Calculated properties

At the r2SCAN meta-GGA level, BaMgAgSn2 (#119) shows a unscreened plasma energy of free electrons of 3.89 eV, a least unscreened plasma energy over polarisations of 3.30 eV, a lowest plasmon of 11.40 eV, a sunlight absorbed by an opaque piece of 52 %, a daylight through a 10 nm film of 29 % and a width of hyperbolic range of 0.00 eV.

According to r2SCAN meta-GGA, Mg3In7 (#12) has a unscreened plasma energy of free electrons of 7.73 eV, a least unscreened plasma energy over polarisations of 7.23 eV, a lowest plasmon of 11.34 eV, a plasmonic quality −ε1/ε2 at 633 nm of 2.4, a sunlight absorbed by an opaque piece of 11 % and a daylight through a 10 nm film of 14 %.

According to r2SCAN meta-GGA, MoRhPd2 (P4mm) has a unscreened plasma energy of free electrons of 6.74 eV, a least unscreened plasma energy over polarisations of 4.71 eV, a lowest plasmon of 9.45 eV, a plasmonic quality −ε1/ε2 at 633 nm of 0.33, a sunlight absorbed by an opaque piece of 28 % and a daylight through a 10 nm film of 12 %.

At the r2SCAN meta-GGA level, SrCoNi (Imma) shows a unscreened plasma energy of free electrons of 3.27 eV, a least unscreened plasma energy over polarisations of 3.09 eV, a lowest plasmon of 9.34 eV, a plasmonic quality −ε1/ε2 at 633 nm of 0.21, a sunlight absorbed by an opaque piece of 43 % and a daylight through a 10 nm film of 27 %.

At the r2SCAN meta-GGA level, Zr2Cu2Al (#65) shows a unscreened plasma energy of free electrons of 4.11 eV, a least unscreened plasma energy over polarisations of 3.47 eV, a lowest plasmon of 15.03 eV, a plasmonic quality −ε1/ε2 at 633 nm of 0.15, a sunlight absorbed by an opaque piece of 40 % and a daylight through a 10 nm film of 26 %.

According to r2SCAN meta-GGA, ordered Hf1.5Zr0.5Ni (#42) has a unscreened plasma energy of free electrons of 2.44 eV, a least unscreened plasma energy over polarisations of 2.35 eV, a lowest plasmon of 16.47 eV, a plasmonic quality −ε1/ε2 at 633 nm of 0.31, a sunlight absorbed by an opaque piece of 35 % and a daylight through a 10 nm film of 23 %.

At the r2SCAN meta-GGA level, Tb2CuGe6 (#38) shows a unscreened plasma energy of free electrons of 3.93 eV, a least unscreened plasma energy over polarisations of 2.87 eV, a lowest plasmon of 16.00 eV, a plasmonic quality −ε1/ε2 at 633 nm of 0.23, a sunlight absorbed by an opaque piece of 36 % and a daylight through a 10 nm film of 21 %.

At the r2SCAN meta-GGA level, VNiP2 (Pnma) shows a unscreened plasma energy of free electrons of 2.85 eV, a least unscreened plasma energy over polarisations of 2.40 eV, a lowest plasmon of 21.82 eV, a sunlight absorbed by an opaque piece of 48 %, a daylight through a 10 nm film of 23 % and a width of hyperbolic range of 0.00 eV.

According to r2SCAN meta-GGA, ScMgZrZn (#99) has a unscreened plasma energy of free electrons of 2.78 eV, a least unscreened plasma energy over polarisations of 2.58 eV, a lowest plasmon of 13.51 eV, a plasmonic quality −ε1/ε2 at 633 nm of 0.17, a sunlight absorbed by an opaque piece of 42 % and a daylight through a 10 nm film of 25 %.

According to r2SCAN meta-GGA, SrPt2Cu3 (#191) has a unscreened plasma energy of free electrons of 5.18 eV, a least unscreened plasma energy over polarisations of 4.78 eV, a lowest plasmon of 7.17 eV, a plasmonic quality −ε1/ε2 at 633 nm of 0.36, a sunlight absorbed by an opaque piece of 40 % and a daylight through a 10 nm film of 33 %.

According to r2SCAN meta-GGA, Nb3GeC2 (#194) has a unscreened plasma energy of free electrons of 4.50 eV, a least unscreened plasma energy over polarisations of 4.04 eV, a lowest plasmon of 22.00 eV, a plasmonic quality −ε1/ε2 at 633 nm of 0.13, a sunlight absorbed by an opaque piece of 36 % and a daylight through a 10 nm film of 21 %.

According to r2SCAN meta-GGA, SrCuAu4In2 (#166) has a unscreened plasma energy of free electrons of 5.78 eV, a least unscreened plasma energy over polarisations of 3.06 eV, a lowest plasmon of 11.22 eV, a plasmonic quality −ε1/ε2 at 633 nm of 0.55, a sunlight absorbed by an opaque piece of 30 % and a daylight through a 10 nm film of 25 %.